First-principles data

At the r2SCAN+D3(BJ) level, a cubic MgRh2Si(110) slab in Fm-3m (6.3 Å thick film) shows a DOS within ~0.2 eV of EF of 0.466 states/eV per atom.
At the r2SCAN+SOC level, Au3SnSb2 in I4/mmm shows a DOS within ~0.2 eV of EF of 0.389 states/eV per atom.
According to TASK, the (100) surface of CuNiO2 in C2/m (7.2 Å film) has a DOS within ~0.2 eV of EF of 0.319 states/eV per atom, a spin polarization around the Fermi energy of -33.49 % and a max. atomic spin moment ms of 1.655 Bohr magnetons.
At the WC level, cubic Al2CoRh in Fm-3m shows a DOS within ~0.2 eV of EF of 0.400 states/eV per atom and a mean Fermi velocity ⟨vF⟩ of 3.787 10⁵ m/s.
At the DFT (PBEsol) level, tetragonal EuGe3Pd in I4mm (remark: doubtful) shows a DOS within ~0.2 eV of EF of 0.677 states/eV per atom and a spin polarization around the Fermi energy of 47.55 %.
At the DFT (PBEsol) level, the (110) surface of CrMn2C in Cmcm (12.6 Å film) (remark: doubtful) shows a DOS within ~0.2 eV of EF of 0.923 states/eV per atom, a spin polarization around the Fermi energy of 1.57 % and a max. atomic spin moment ms of 3.130 Bohr magnetons.
According to MS1, a monoclinic As2Ba5(001) slab in C2/c (12.9 Å thick film) has a DOS within ~0.2 eV of EF of 0.737 states/eV per atom.
According to HSE06 hybrid DFT, a monoclinic BaCa8Sr4(110) slab in C2/m (15.5 Å thick film) has a DOS within ~0.2 eV of EF of 0.975 states/eV per atom.
According to r2SCAN+SOC, an orthorhombic Mo4TaTi(100) slab in Cmmm (6.7 Å thick film) has a DOS within ~0.2 eV of EF of 1.100 states/eV per atom.
According to DFT-LDA, a tetragonal Ge2LaNiRu(100) slab in I-4m2 (10.2 Å thick film) has a DOS within ~0.2 eV of EF of 0.484 states/eV per atom.
According to DFT (PBEsol), an orthorhombic Co3FePd3(100) slab in Imm2 (4.0 Å thick film) has a DOS within ~0.2 eV of EF of 1.171 states/eV per atom, a spin polarization around the Fermi energy of -73.68 % and a max. atomic spin moment ms of 3.035 Bohr magnetons.
According to r2SCAN+SOC, a tetragonal LaPd2Sc(110) slab in P4/mmm (7.2 Å thick film) has a DOS within ~0.2 eV of EF of 0.691 states/eV per atom.